formula  symmetry  functional  surface formation energy calculated within the random-phase approximation (RPA) [J m⁻²]
delafossite copper indium oxide  R-3m, No. 166  RPA on RPBE's orbitals, for r2SCAN's lowest face  0.88
O3-NaScO2  -  RPA on RPBE's orbitals, for r2SCAN+rVV10's lowest face  0.92
Sc2OsAl  P4/mmm, No. 123  RPA on RPBE's orbitals, for r2SCAN+rVV10's lowest face  1.57
TiPtAl  P63/mmc, No. 194  RPA on RPBE's orbitals, for PBEsol's lowest face  1.71
La2SbO  P4/nmm, No. 129  RPA on RPBE's orbitals, for r2SCAN's lowest face  0.75
wurtzite CdTe  P63mc  RPA on RPBE's orbitals, for r2SCAN+rVV10's lowest face  0.31
Sr2NiGa  R3m  RPA on RPBE's orbitals, for r2SCAN's lowest face  0.36
TiTaC2  R-3m, No. 166  RPA on RPBE's orbitals, for r2SCAN's lowest face  2.02
ThSbSe  P4/nmm, No. 129  RPA on RPBE's orbitals, for r2SCAN+rVV10's lowest face  0.74
dinickel silicide (Ni2Si)  I4/mmm, No. 139  RPA on RPBE's orbitals, for r2SCAN's lowest face  1.70
Ta3NbC4  Cmmm, No. 65  RPA on RPBE's orbitals, for r2SCAN's lowest face  1.95
Pd3Al  Pm-3m, No. 221  RPA on RPBE's orbitals, for r2SCAN's lowest face  1.75
δ-Ni2Al3  P-3m1, No. 164  RPA on RPBE's orbitals, for r2SCAN's lowest face  1.89
Heusler Ni2NbGa  Fm-3m  RPA on RPBE's orbitals, for r2SCAN+rVV10's lowest face  2.20
Lu2RhAl4Si2  I4/mmm, No. 139  RPA on RPBE's orbitals, for r2SCAN's lowest face  1.32
LiSc2Os  Fm-3m, No. 225  RPA on RPBE's orbitals, for r2SCAN+rVV10's lowest face  1.50